DFT results

Li2GaMnSe4 in P2/m (no spin) was studied in DFT-PBEsol, where its N(E) within ~0.4 eV of EF equals 0.815 states/eV per atom and its energy referenced to the solution from a ferromagnetic initial guess equals 886.0 meV per Mn atom.

In3Ga3PSb5 in Pmm2, No. 25 (biaxially strained by -3.6% in the (001) plane) was studied in DFT-HSE06, where its N(E) within ~0.4 eV of EF equals 0.276 states/eV per atom.

Co5CuTi6 in Cmmm (+2% biaxial strain in the (100) plane) was studied in DFT-r2SCAN, where its N(E) within ~0.4 eV of EF equals 0.700 states/eV per atom, its spin polarization near the Fermi level equals 43.29 % and its maximum local spin moment equals 1.484 Bohr magnetons.

Within DFT-r2SCAN, CaMnRuGe2 in I-4m2, No. 119 (parallel spin configuration) is found to have a N(E) within ~0.4 eV of EF of 0.430 states/eV per atom, a spin polarization near the Fermi level of -13.76 % and a maximum local spin moment of 3.218 Bohr magnetons.

Within DFT-r2SCAN, Ta5MoSi8 in Amm2 is found to have a N(E) within ~0.4 eV of EF of 0.384 states/eV per atom.

Within vdW-DF-cx, α-Ti3C2Si (+0.75% shear deformation between [11-20] and [0001]) is found to have a N(E) within ~0.4 eV of EF of 0.312 states/eV per atom.

Within DFT-r2SCAN, W3MoN4 in Cm, No. 8 is found to have a N(E) within ~0.4 eV of EF of 0.529 states/eV per atom.

HfTiPd6 in P4/mmm, No. 123 was studied in DFT (LDA) (remark: doubtful: the average over energy may be far from the value at the Fermi level itself, and can even change the other way), where its N(E) within ~0.4 eV of EF equals 0.699 states/eV per atom.

Within DFT-PBEsol, Mo2C in Pnma (on the lattice of Nb2C) is found to have a N(E) within ~0.4 eV of EF of 0.663 states/eV per atom.

IrCo5Ni in Cmmm, No. 65 was studied in DFT-r2SCAN, where its N(E) within ~0.4 eV of EF equals 0.914 states/eV per atom, its spin polarization near the Fermi level equals -49.02 % and its maximum local spin moment equals 2.014 Bohr magnetons.

Within DFT-r2SCAN, Mn3Pd7 in C2/m (spins ferromagnetic) is found to have a N(E) within ~0.4 eV of EF of 0.571 states/eV per atom, a spin polarization near the Fermi level of -7.92 % and a maximum local spin moment of 4.147 Bohr magnetons.

Within DFT-r2SCAN, Pb2Zn3HgTe6 in C2/m, No. 12 is found to have a N(E) within ~0.4 eV of EF of 0.251 states/eV per atom.